DFT results

Q: What does the study of a defect (r2SCAN, against HSE06's band edges) give for germanium on the vanadium site (Ge_V) in magnesium orthovanadate in Cmce, orthorhombic?
A: The ΔH_f of the defect at E_F = E_VBM + E_g/2 in its most favorable growth limit is 0.92 eV.

Q: What does the study of a defect (r2SCAN, against HSE06's band edges) give for interstitial Zn in Si2ON2 in Cmc21?
A: The ΔH_f of the defect at E_F = E_VBM + E_g/2 in its most favorable growth limit is 3.45 eV and the interstitial formation energy at mid-gap (elemental reference) is 3.45 eV.